Relaxed structures from a DFT study of Ir vacancy in Al3Ir (P63/mmc)

They can include metastable forms and reference structures, such as a clean host or a free molecule. Learned potentials proposed many of the starting structures, and made any amorphous part.

A periodic cell (Al144Ir47), relaxed in r2SCAN:
191
Lattice="12.8153 -7.3989 0 0 14.7978 0 0 0 15.4911" pbc="T T T"
Al 10.677 8.618 0.514
Al 8.657 -2.563 0.636
Al 4.309 -2.479 0.633
Al 2.238 1.18 0.558
Al 6.424 1.224 0.624
Al 4.257 4.878 0.621
Al 8.507 4.882 0.604
Al 6.369 8.618 0.616
Al 0.004 12.447 0.635
Al 10.8 1.182 0.676
Al 0.01 5.19 0.679
Al 2.041 8.592 0.685
Ir 4.35 2.409 1.824
Al 1.976 3.591 1.784
Al 8.519 7.372 1.834
Al 6.459 -3.718 1.946
Ir 10.673 -1.292 1.935
Ir 2.127 -1.197 1.928
Al 8.578 -0.02 1.914
Al 10.692 3.73 1.919
Ir 2.163 6.188 1.898
Ir 6.419 6.162 1.911
Ir 10.69 6.205 1.929
Ir 8.588 9.831 1.926
Ir 0.006 9.918 1.947
Al 12.805 -7.085 1.98
Al 10.969 -3.882 1.951
Ir 6.432 -1.256 1.958
Al 4.315 -0.033 1.979
Ir 8.56 2.47 1.954
Al 6.401 3.697 1.987
Al 4.275 7.383 1.958
Ir 4.3 9.873 1.959
Al 2.144 11.12 1.952
Al 0.002 7.408 2.392
Al 8.629 -2.509 3.228
Al 6.451 1.204 3.249
Al 4.135 4.849 3.209
Al 8.539 4.946 3.244
Al 12.811 5.04 3.22
Al 10.484 8.523 3.24
Al 4.311 -2.485 3.263
Al 2.271 1.134 3.307
Al 10.684 1.297 3.31
Al 2.161 8.611 3.326
Al 6.41 8.602 3.256
Al 12.78 -2.5 3.392
Al 12.621 -5.147 4.053
Ir 1.952 3.457 4.293
Al 6.468 -1.258 4.504
Al 10.646 -1.206 4.495
Al 4.359 2.472 4.486
Al 8.539 2.474 4.516
Al 2.141 6.083 4.547
Al 6.339 6.104 4.463
Al 10.653 6.141 4.508
Al 4.261 9.88 4.522
Al 8.511 9.876 4.504
Al 0.054 9.994 4.479
Al 2.146 13.502 4.519
Al -0.001 7.468 5.369
Al 10.746 -3.699 5.724
Al 0.002 0.045 5.719
Al 4.248 0.034 5.726
Al 6.404 -3.696 5.837
Ir 8.561 -2.499 5.79
Ir 4.282 -2.446 5.808
Ir 6.444 1.211 5.815
Ir 10.634 1.275 5.848
Al 10.691 3.725 5.838
Ir 4.311 4.914 5.784
Ir 8.531 4.929 5.795
Al 4.238 7.374 5.799
Al 8.508 7.39 5.802
Ir 6.374 8.626 5.805
Ir 10.624 8.625 5.82
Ir 0.002 12.373 5.793
Al 8.555 -0.028 5.872
Al 6.408 3.672 5.852
Ir 2.165 8.715 5.876
Al 2.138 11.159 5.95
Ir 12.798 -2.35 5.965
Al 2.112 1.426 5.963
Al 2.132 3.91 6.705
Al 8.573 -4.902 7.118
Al 6.345 -1.21 7.138
Al 10.797 -1.198 7.131
Al 12.795 2.356 7.118
Al 8.559 2.48 7.14
Al 6.38 6.151 7.115
Al 10.733 6.212 7.128
Al 4.29 9.842 7.144
Al 12.77 -4.982 7.201
Al 2.129 -1.038 7.241
Al 1.924 6.439 7.198
Al 4.252 2.372 7.289
Al 8.548 -2.421 8.345
Al 4.192 4.927 8.339
Al 10.656 -6.135 8.394
Al 12.813 -2.523 8.448
Al 10.66 1.227 8.403
Al 6.439 1.256 8.402
Al 8.58 4.969 8.355
Al 6.433 8.626 8.368
Al 2.153 8.72 8.441
Al 0.05 12.28 8.359
Al 4.215 12.312 8.382
Al 2.146 3.485 9.297
Al 0.097 0.052 9.477
Al 4.175 0.058 9.518
Ir 8.502 -4.903 9.662
Al 6.376 -3.677 9.673
Al 10.628 -3.664 9.73
Ir 6.361 -1.209 9.687
Ir 10.622 -1.205 9.698
Al 8.507 0.022 9.729
Al 12.804 -0.047 9.707
Ir 8.589 2.489 9.686
Al 10.717 3.708 9.687
Al 6.463 3.751 9.687
Ir 6.472 6.206 9.665
Ir 10.726 6.178 9.663
Al 4.29 7.36 9.693
Al 8.586 7.427 9.71
Ir 0.004 9.821 9.699
Ir 4.274 9.83 9.694
Ir 2.136 13.461 9.734
Ir 12.691 -4.907 9.795
Ir 4.42 2.496 9.784
Ir 2.139 6.163 9.752
Al 2.136 11.051 9.786
Al 2.103 1.272 10.79
Al 10.777 -6.178 10.992
Al 8.524 -2.463 11
Al 4.254 -2.397 11.016
Al 6.347 1.229 11.021
Al 10.687 1.211 11.031
Al 0.112 4.8 11.038
Al 4.173 4.841 10.974
Al 8.575 4.938 10.997
Al 2.141 8.56 11.048
Al 6.41 8.637 11.001
Al 0.01 12.388 10.998
Al 8.598 -4.95 12.211
Al 10.744 -1.318 12.239
Al 2.087 -1.136 12.239
Al 4.192 2.426 12.245
Al 8.535 2.448 12.239
Al 6.341 6.116 12.203
Al 10.714 6.191 12.228
Al 4.277 9.883 12.245
Al 6.42 -1.245 12.251
Al 2.124 6.105 12.274
Al 0.007 9.867 12.251
Al 0.026 2.407 12.402
Al 4.313 -0.038 13.547
Al 8.589 -0.039 13.528
Ir 2.197 1.18 13.49
Al 6.392 3.65 13.545
Al 10.682 3.701 13.542
Ir 8.514 4.875 13.548
Al 8.469 7.334 13.493
Al 4.243 7.389 13.542
Ir 10.559 8.54 13.481
Al 2.135 11.127 13.533
Ir 8.59 -2.514 13.568
Ir 6.455 1.179 13.572
Ir 10.698 1.236 13.592
Ir 0.01 4.948 13.593
Ir 4.253 4.913 13.556
Ir 12.808 4.973 13.579
Al 0.009 7.405 13.609
Ir 6.366 8.605 13.56
Ir 2.126 8.657 13.594
Al 6.429 11.069 13.558
Ir 4.307 12.305 13.582
Al 12.796 -7.324 13.734
Al 10.738 -3.789 13.692
Al 2.107 3.645 13.669
Al 4.318 2.428 14.825
Al 10.619 6.144 14.85
Al 8.51 9.791 14.841
Al 6.482 -1.27 14.897
Al 10.674 -1.238 14.866
Al 8.595 2.404 14.883
Al 6.37 6.136 14.851
Al 2.167 6.166 14.875
Al 4.221 9.845 14.889
Al 0.01 9.934 14.895
Al 2.176 13.539 14.854
Al 0.071 2.618 15.473
